Q: What does r2SCAN+rVV10 give for a short-circuited MIM structure (insulator: wurtzite ZnO(0001), electrodes: IrAl(110)) (film thickness 8 cation planes, CsCl-type IrAl electrodes strained to the film, sharp interfaces, single domain, plane index increasing in the direction of P) (remark: not checked against measurements; the electrode is strained by up to 6.5%; an electrode reconstructed)?
A: The out-of-plane polar off-centering of cations relative to anions in cation plane 7 is 0.63 Å and the out-of-plane polar off-centering of cations relative to anions in cation plane 8 is 0.71 Å.